DFT (PBEsol) gives the NaCl-type ErS(110) surface (slab thickness = 9.7 Å) (remark: not the ground state; doubtful: the cells may be in different spin or electronic states, so their differences needn't come from the stated change) a surface energy of 1.14 J/m².
r2SCAN meta-GGA gives the Fe4Pt5(110) surface (space group #139) (slab thickness = 22.7 Å) a surface energy of 2.31 J/m².
DFT (PBEsol) gives Li3Tl2Br5 (space group C2/m) a volume of 26.6 Å³ per atom.
r2SCAN meta-GGA gives the point defect Zr_Hf (13-fold site) in Hf3Pd4Ge2Si2 (space group #12) (sublattice concentration 1/9) a density of states within about 0.4 eV of the Fermi level of 0.299 states/eV per atom.
DFT (PBEsol) gives the Sc3Zn4Al2(010) surface (space group #12) (slab thickness = 4.3 Å) (remark: doubtful: the cells may differ in a second way, such as a distortion that only some of them made, so their differences needn't come from the stated change) a surface energy of 1.49 J/m².
HSE12s gives the point defect Ti_Zr in ZrNb3C3 (space group #160) (sublattice concentration 1/4) a density of states within about 0.4 eV of the Fermi level of 0.459 states/eV per atom.
rVV10 predicts that LiCa5Zn5Sn (space group #44) (remark: doubtful: it includes the strain energy of another functional's geometry) has an energy of mixing from Ca6Zn5Sn and Li6Zn5Sn in the Immm structure of 27.94 meV/atom.
optB86b-vdW predicts that LaCoNi (space group #187) has a density of states within about 0.4 eV of the Fermi level of 1.403 states/eV per atom.
DFT (PBEsol) gives the (001) surface of Hf3Zr2Ti2N7 (space group C2/m) (13.9 Å film) a computed band gap of 0.00 eV.
r2SCAN meta-GGA gives CuSnSbSe3 (space group P21/m) (remark: doubtful: it includes the strain energy of another functional's geometry) an energy of formation of -0.24 eV per atom.
BEEF-vdW gives the point defect Pb_As (site 4 of 6) in BaAs2 (space group #7) (sublattice concentration 1/24) (remark: doubtful: it includes the strain energy of another functional's geometry) a substitution energy of 1.02 eV.
TM predicts that the Heusler TiPd2Sn(110) surface (slab thickness = 9.0 Å) has a density of states within about 0.2 eV of the Fermi level of 0.897 states/eV per atom.